RPBE gives the C54 TiSi2(001)/TiN(111) (N-terminated) coincidence interface with S at a substitutional Si site (1.38 nm² per solute atom, 7:19 coincidence of surface unit cells, 4.2° in-plane rotation, strain in TiN of -3.1% and -3.6%, a-axis shortest and c-axis longest) (remark: not checked against measurements; an idealized interface, with no sites tried inside the TiN) an impurity segregation energy at the most favourable site with respect to a substitutional lattice site in bulk TiSi2 (negative = exothermic) of -0.61 eV. r2SCAN meta-GGA gives nickel substituted for titanium at the (113) twin boundary in C54-structured TiSi2 (substituting on the most open Ti site, one solute atom per 0.72 nm², with a the shortest axis and c the longest) (remark: not checked against measurements) an energy of the segregated solute minus that of the solute on a substitutional site in bulk TiSi2 of -1.04 eV.